DFT results

[MACE-MPA-0 (machine-learned potential)] tetragonal In3PSb2 (P4/mmm) (remark: without LO-TO splitting): highest phonon wavenumber at q = 0 (without LO–TO splitting) = 110 cm-1
[DFT-r2SCAN] tetragonal chromium platinum rhodium phosphide (CrPt4RhP) (P4/mmm) (remark: without LO-TO splitting): highest phonon wavenumber at q = 0 (without LO–TO splitting) = 340 cm-1
[HSEsol] hexagonal MgZnGa intermetallic (P63/mmc) (remark: without LO-TO splitting): highest phonon wavenumber at q = 0 (without LO–TO splitting) = 274 cm-1
[MACE-MPA-0 (machine-learned potential)] MnCu3Zn4 (P4/mmm) (remark: without LO-TO splitting): highest phonon wavenumber at q = 0 (without LO–TO splitting) = 224 cm-1
[SevenNet-l3i5 (machine-learned potential)] cubic calcium titanium sulfide (CaTiS3) (Pm-3m) (remark: without LO-TO splitting): highest phonon wavenumber at q = 0 (without LO–TO splitting) = 350 cm-1
[DFT-r2SCAN] cubic magnesium manganese telluride (MgMn3Te4) (P-43m) (remark: not the ground state; without LO-TO splitting): highest phonon wavenumber at q = 0 (without LO–TO splitting) = 240 cm-1
[PET-OMat-S (machine-learned potential)] orthorhombic CoNi5 intermetallic (Amm2) (remark: without LO-TO splitting): highest phonon wavenumber at q = 0 (without LO–TO splitting) = 292 cm-1
[DFT-PBEsol] tetragonal TiCu2Al intermetallic (P4/mmm) (remark: without LO-TO splitting): highest phonon wavenumber at q = 0 (without LO–TO splitting) = 289 cm-1